First-principles data

ordered GeS$_{0.25}$Se$_{0.75}$ in Pm / GW (G₀W₀@PBE) / calculated smallest direct gap 1.286 eV
YTh in Pm$\bar{3}$m / SevenNet-0 (machine-learned potential) (remark: without LO-TO splitting) / top optical phonon 70 cm⁻¹
δ-WN in P-6m2, at 10 GPa / DFT (LDA) / density of states within about 0.2 eV of the Fermi level 0.496 states/eV per atom / mean Fermi velocity 7.283 10⁵ m/s
Ag3Au3Sn2 in Pm / DFT (r2SCAN) / calculated band gap 0.00 eV